Calculated properties

With PBEsol+DMFT, we obtain for the point defect V_Tb× in AuNi4Tb [F-43m, no. 216] (24-atom cell) a largest local d moment surviving at long times in the paramagnet of 0.316 μB and a maximum equal-time d-shell moment of 1.025 μB.

With PBEsol+DMFT, we obtain for AlFe3Y2 (10-10) [P63/mmc, no. 194] (8.9 Å film) a largest local d moment surviving at long times in the paramagnet of 2.235 μB and a maximum equal-time d-shell moment of 2.536 μB.

With PBEsol+DMFT, we obtain for a neutral Y interstitial in YMn2Ga2C [P4/mmm] (24-atom cell) a largest local d moment surviving at long times in the paramagnet of 1.332 μB and a maximum equal-time d-shell moment of 2.349 μB.

With PBEsol+DMFT, we obtain for CoNi2Zn (110) [P4/mmm, no. 123] (5.3 Å film) a largest local d moment surviving at long times in the paramagnet of 1.735 μB and a maximum equal-time d-shell moment of 1.909 μB.